NbTiAl10 (space group P312), Sn atom occupying an Al lattice site (Sn_Al) (site 2 of 5), 1 in 30 by GGA-PBEsol => substitution energy 0.39 eV
ordered In0.25Ga0.75Se (space group P3m1), Sn atom occupying an In lattice site (Sn_In), 1 in 4 by MACE-MPA-0+D3(BJ) (machine-learned potential) => substitution energy 0.22 eV
sylvanite AuAgTe4, Mn atom occupying an Ag lattice site (Mn_Ag), 1 in 4 by SevenNet-l3i5 (machine-learned potential) => substitution energy -0.09 eV
MnS (space group Fm-3m), Cr substituting for Mn, 1 in 16 by GGA-PBEsol (remark: not the ground state) => substitution energy -0.06 eV
K2GeAs2 (space group C2/c), Sn atom occupying an As lattice site (Sn_As), 1 in 12 by LDA (remark: doubtful: it includes the strain energy of another functional's geometry) => substitution energy 1.21 eV
Ti2AgCu (space group P4mm), Sc atom occupying a Ti lattice site (Sc_Ti) (next to 2 Ag, 4 Cu and 8 Ti), 1 in 16 by SevenNet-l3i5 (machine-learned potential) => substitution energy 0.14 eV
Ge2Si5 (space group Imm2), As atom occupying a Ge lattice site (As_Ge) (site 4 of 4), 1 in 8 by LDA (remark: doubtful: it includes the strain energy of another functional's geometry) => substitution energy 0.39 eV
In3P2Sb (space group P3m1), S substituting for Sb, 1 in 4 by PET-OMat-S+D3(BJ) (machine-learned potential) => substitution energy -1.21 eV